With HSE06, we obtain for tetragonal RhFeCoSe₄ (P4₁22, #91) a theoretical E_gap of 1.16 eV.
With HSE06, we obtain for orthorhombic K₄HCl₃ (Cmmm, #65) a theoretical E_gap of 5.12 eV.
With HSE06, we obtain for AcInTeO6 (P-31c) a theoretical E_gap of 4.48 eV.
With HSE06, we obtain for cubic ordered Ba₀.₅Sr₀.₅Hf₀.₅Zr₀.₅O₃ (F4̄3m, #216) a theoretical E_gap of 5.00 eV.
Calculations on monoclinic RhSrCsO₃ (C2/m, #12) with HSE06 yield a theoretical E_gap of 0.00 eV.
Calculations on monoclinic VCdTlO₄ (P2₁/m, #11) with HSE06 yield a theoretical E_gap of 3.98 eV.
With r2SCAN, we obtain for tetragonal VSi₂ (vanadium disilicide) (I4/mmm, #139) a theoretical E_gap of 0.00 eV. In experiments on VSi2 (P6222), the band gap is 0 eV (a metal, no gap).
With HSE06, we obtain for monoclinic ordered AgTe₀.₅S₁.₅ (C2/c, #15) a theoretical E_gap of 0.51 eV.
With r2SCAN+rVV10, we obtain for triclinic C₁₂H₂₄Br₂FeN₂₄O₆ (P1̄, #2) a theoretical E_gap of 0.63 eV.
With r2SCAN+U, we obtain for Na2CuNiF7 (Imma) a theoretical E_gap of 0.77 eV.
With HSE06, we obtain for triclinic C₁₄H₁₄ClN₃O (P1̄, #2) a theoretical E_gap of 4.48 eV.
Calculations on pyrochlore terbium titanate with HSE06 (remark: 4f levels left out) yield a theoretical E_gap of 4.49 eV.
Calculations on monoclinic HgAg₂Br₃Cl (Cm, #8) with HSE06 yield a theoretical E_gap of 1.93 eV.
Calculations on orthorhombic CuYSrTeS₂ (Cmcm, #63) with HSE06 yield a theoretical E_gap of 1.48 eV.
With r2SCAN+rVV10, we obtain for orthorhombic RaKPS₄ (Pnma, #62) a theoretical E_gap of 2.65 eV.
Calculations on orthorhombic VTl₂KO₄ (Pmn2₁, #31) with HSE06 yield a theoretical E_gap of 2.69 eV.